DFT results

NaH (Fm-3m) was studied in DFT-PBE, where its direction-averaged hole mass mh (harmonic mean) equals 1.484 m0.
Within PW91, Au (Fm-3m) is found to have an electronic DOS in a window of about ±0.2 eV centered on the Fermi energy of 0.285 states/eV per atom and a mean magnitude of the group velocity on the Fermi surface of 13.42 10⁵ m/s.
A neutral P vacancy in ordered Al0.25In0.75P (No. 215) (relative to the pure elements, supercell of 32 atoms) was studied in DFT-r2SCAN, where its formation energy equals 3.37 eV.
W substituting for Ta in scandium orthotantalate (ScTaO4) (No. 65) (-3% (100) epitaxial strain ({110} in tetragonal indexing), dopant fraction 1/4) was studied in DFT-PBEsol (remark: doubtful), where its substitutional energy equals 3.10 eV.